{"compound": "the product complex of the gas-phase ligand exchange Al(CH3)2Cl + SnCl4 → Al(CH3)Cl2 + Sn(CH3)Cl3", "system": "singlet", "method": "ωB97X-D3(BJ)", "Al-C distance (bond that the reaction breaks) [Å]": 4.02, "Al-C Mayer bond order (bond that the reaction breaks)": 0.00, "Sn-Cl distance (bond that the reaction breaks) [Å]": 3.02, "Sn-Cl Mayer bond order (bond that the reaction breaks)": 0.23, "Al-Cl distance (bond that the reaction forms) [Å]": 2.16, "Al-Cl Mayer bond order (bond that the reaction forms)": 0.93}
{"compound": "a-InZnO (In:Zn = 2:1)", "system": "O atom (bonded to 2 In and 2 Zn; to 2 In and 1 Zn without the defect; 3.54 Å from the defect) at interstitial H (charge +1; as a hydroxyl; nearest metals Zn at 2.4 Å, In at 2.6 Å, In at 2.8 Å, In at 2.8 Å and In at 3.4 Å)", "method": "DFT (r2SCAN)", "remark": "such values missed their lab check; a learned potential made the glass; includes a lasting rearrangement of the glass", "quadrupole coupling C_Q of ¹⁷O [MHz]": 2.55, "field-gradient asymmetry η": 0.32}
{"compound": "interstitial H in amorphous In-Al-Zn oxide (In:Al:Zn = 3:1:2)", "system": "154-atom sample no. 3, Fermi level at the conduction band minimum, against ½H2", "method": "DFT (r2SCAN)", "remark": "a learned potential made the glass; not checked against measurements; the trap may ionise in a larger cell", "formation energy at the most stable site (charge -1, as a hydroxyl beside two trapped electrons) [eV]": 0.48}
{"compound": "Ni2Si", "space_group": "Pnma, no. 62", "system": "randomly distributed substitutional F on Ni sites, 6.2 per 100 lattice sites, or 9% of the Ni sites", "method": "DFT-PBEsol", "remark": "many defects may have changed form on relaxing", "shortest distance from F to the nearest F [Å]": 2.19, "shortest distance from F to the nearest Si [Å]": 1.65, "shortest distance from F to the nearest Ni [Å]": 2.02, "shortest distance from Si to the nearest Si [Å]": 2.57, "shortest distance from Si to the nearest Ni [Å]": 2.18, "shortest distance from Ni to the nearest Ni [Å]": 2.38}
{"compound": "sublimation 1/2 Ga2(C12H27O4Si)2(Me)4(s) → GaC14H33O4Si(g) (C12H27O4Si has SMILES CC(C)(C)O[Si]([O-])(OC(C)(C)C)OC(C)(C)C)", "system": "molecular crystal, space group Pnn2, 2 formula units per primitive cell, hypothetical packing copied from the Al analogue", "method": "r2SCAN-D4//rev-vdW-DF2", "remark": "the same calculation in rev-vdW-DF2 missed its lab check on differences between like compounds", "static sublimation energy (no vibrations) [kJ/mol]": 148.0, "sublimation enthalpy at 298 K (estimated as the static energy minus 2RT) [kJ/mol]": 143.0}
{"compound": "clean (10-10)-oriented AlN surface", "system": "N atom (bonded to 2 C and Hf, and to Al of the surface; one of 2 alike) of adsorbed HfCp(NMe2)3 (with a ligand detached from its metal), coverage 0.59 per nm²", "method": "r2SCAN on r2SCAN+rVV10 geometries", "remark": "partly dissociated, with a bond stretched by over 18%; at best metastable, as a reacted form is lower", "Bader charge of N (ground state) [e]": -1.46, "Bader charge of N (with the core hole, counting its charge) [e]": -1.29, "adsorbate's gain of Bader electrons with the core hole (which overstates the charge transfer)": 0.20, "range of the initial-state N 1s shifts over the like atoms (highest less lowest) [eV]": 0.25}
{"compound": "diamond cubic Si", "space_group": "Fd-3m", "system": "As on Si's site next to Pt on Si's site, net spin 1 μB at charge 0 and 2 μB at charge -1", "method": "hybrid DFT (HSE06)", "remark": "the spin is unsure; such energies were too low in their lab check", "vertical photoionization energy (electron release from charge -1) [eV]": 0.26, "vertical emission energy if radiative (hole capture at charge -1) [eV]": 0.88, "vertical photoionization energy (hole release from charge 0) [eV]": 1.13}
{"compound": "hexagonal La2O3", "space_group": "P-3m1", "system": "N on O's site, net spin 0 μB at charge +5 and 1 μB at charge +4", "method": "hybrid DFT (HSE06)", "remark": "an unsure charge correction; the host also self-traps holes; such barriers missed their lab check, and real ones can be far lower", "classical capture barrier from the configuration-coordinate curves (hole capture at charge +4) [eV]": 0.02, "Marcus capture barrier (hole capture at charge +4) [eV]": 0.03}